Computed values

Calculations on a germanium vacancy close to the Ge(001)/GeO$_2$ interface (3.5 Å from interface 1 into the Ge, bonded to 4 Ge atoms) with HISS (remark: one site in one model; a nearby site is lower; a lower state of another sort isn't counted; not converged with the cell's size; the same calculation in HSE06 missed its lab check) yield a transition level above valence band of Ge (-1/-2) of 0.55 eV.